{"compound": "RbMgAgTe2", "space_group": "I-4m2", "system": "(100) surface, 13.4 Å film", "method": "DFT-HSE06", "remark": "doubtful: the cells may differ in a second way, such as a distortion that only some of them made, so their differences needn't come from the stated change", "theoretical Eg [eV]": 2.26}
{"compound": "monoclinic intermetallic Ir₃Rh₅Sn₄", "space_group": "Pm, monoclinic", "method": "DFT-r2SCAN", "D_calc [g/cm³]": 13.69, "⟨dNN⟩ [Å]": 2.669, "unit-cell edge length a [Å]": 5.595, "b-axis lattice constant [Å]": 4.179, "lattice parameter c [Å]": 8.126, "β (conventional cell) [°]": 90.22}
{"compound": "orthorhombic intermetallic WAl₃", "space_group": "Fmmm, orthorhombic", "method": "DFT (LDA)", "mean atomic volume [Å^3/atom]": 14.6}
{"compound": "tetragonal silver nickel selenide AgNi₅Se₈", "space_group": "I-4m2, tetragonal", "system": "neutral silver antisite on the nickel site (6-fold site), 28 atoms per supercell", "method": "DFT-PBEsol", "density of states N(E) averaged over approximately EF ± 0.4 eV [states/eV per atom]": 0.657}
{"compound": "triclinic silver gold mercury oxide AgAuHgO₄", "space_group": "P-1, triclinic", "method": "DFT-r2SCAN", "mean atomic volume [Å^3/atom]": 13.1}
{"compound": "monoclinic scandium bismuth sulfide ScBi₃S₆(001)", "space_group": "P2₁/m, monoclinic", "system": "film thickness 11.0 Å", "method": "DFT-HSE06", "theoretical direct band gap [eV]": 1.633}
{"compound": "Sc2GeTe4", "space_group": "C2/m", "system": "Pb substituting for Ge, 1 in 5", "method": "DFT (LDA)", "ΔE_sub [eV]": -0.41}
{"compound": "tetragonal Ti₂CO", "space_group": "I4₁/amd, tetragonal", "system": "substitutional phosphorus impurity at the carbon site, 1-in-8 replacement", "method": "OFR2", "remark": "doubtful: it includes the strain energy of another functional's geometry", "ΔE_sub [eV]": 2.05}
{"compound": "TiNbSi", "space_group": "P31m", "method": "r²SCAN+SOC", "density of states N(E) averaged over approximately EF ± 0.4 eV [states/eV per atom]": 0.746}
{"compound": "Mg2Au3Cu", "space_group": "Cmmm", "method": "DFT-PBEsol", "formation energy from the elements [eV/atom]": -0.43}
{"compound": "scandium indium nitride Sc₂InN", "system": "thin (10-10)-oriented layer, thickness: approx. 14 Å, indexing: ordered cell", "method": "DFT-PBEsol", "density of states N(E) averaged over approximately EF ± 0.2 eV [states/eV per atom]": 0.689}
{"compound": "orthorhombic barium scandium copper selenide BaScCuSe₃", "space_group": "Cmcm, orthorhombic", "method": "DFT-HSE06", "formation energy from the elements [eV/atom]": -1.73}
{"compound": "cubic strontium niobium oxide Sr₃Nb₄O₁₂", "space_group": "Im-3, cubic", "system": "neutral vacant strontium site, relative to the pure elements, supercell of 38 atoms", "method": "DFT-r2SCAN", "remark": "doubtful", "formation enthalpy [eV]": 3.82}
{"compound": "orthorhombic intermetallic Sr₂Ga₃", "space_group": "Cmcm, orthorhombic", "method": "MACE-MPA-0 (machine-learned potential)", "lowest zone-center optical phonon frequency (negative if imaginary) [cm-1]": 47.51}
{"compound": "tetragonal palladium gold antimonide Pd₅Au₂Sb(100)", "space_group": "I4/mmm, tetragonal", "system": "film thickness 10.2 Å", "method": "DFT-PBEsol", "density of states N(E) averaged over approximately EF ± 0.2 eV [states/eV per atom]": 0.580}
{"compound": "tetragonal ruthenium copper oxide Ru₂CuO₆", "space_group": "P4₂/mnm, tetragonal", "method": "DFT-PBEsol", "lowest zone-center optical phonon frequency (negative if imaginary) [cm-1]": 109.9}
{"compound": "rhombohedral FeBiO₃", "space_group": "R3c, rhombohedral", "system": "substitutional lithium impurity at the iron site, 1-in-8 replacement", "method": "DFT-PBEsol", "ΔE_sub [eV]": -0.93}
{"compound": "rhombohedral lanthanum nickel oxide LaNiO₃", "space_group": "R-3c, rhombohedral", "system": "substitutional vanadium impurity at the nickel site, with 25% vanadium", "method": "r²SCAN-L", "net magnetic moment of the simulation cell (spin only) [Bohr magnetons]": 4.997, "highest spin moment of any atom [Bohr magnetons]": 1.446}
{"compound": "monoclinic hafnium vanadium tin sulfide Hf₂VSnS₈", "space_group": "P2/m, monoclinic", "system": "neutral vacant sulfur site (next to 1 Hf and 2 V), relative to the pure elements, supercell of 36 atoms", "method": "optPBE-vdW", "remark": "doubtful: it includes the strain energy of another functional's geometry", "formation enthalpy [eV]": 1.50}
{"compound": "monoclinic potassium zinc indium chloride KZnInCl₆", "space_group": "C2, monoclinic", "method": "DFT-PBEsol", "mean atomic volume [Å^3/atom]": 27.5}
{"compound": "orthorhombic ordered In₀.₂₅Al₀.₇₅As₀.₅Sb₀.₅", "space_group": "Cmm2, orthorhombic", "system": "neutral antimony antisite on the indium site, relative to the pure elements, supercell of 32 atoms", "method": "DFT-r2SCAN", "formation enthalpy [eV]": 1.85}
{"compound": "In2Ga3Al3P8", "space_group": "Pm", "system": "Ge substituting for In (site 1 of 2), 1 in 4", "method": "DFT-r2SCAN", "unit-cell edge length a [Å]": 6.830, "b-axis lattice constant [Å]": 3.917, "lattice parameter c [Å]": 13.02, "average distance from the impurity site to the 4 nearest atoms [Å]": 2.419, "relative variation of the volume per atom [%]": -0.992}
{"compound": "tetragonal intermetallic Ti₂Co₂Cu(100)", "space_group": "P4/mbm, tetragonal", "system": "film thickness 10.0 Å", "method": "r²SCAN+rVV10", "WF [eV]": 4.02}
{"compound": "tetragonal ordered In₀.₂Ga₀.₄Al₀.₄N(110)", "space_group": "I4mm, tetragonal", "system": "film thickness 8.6 Å", "method": "DFT-r2SCAN", "γ_surf [J/m2]": 0.80}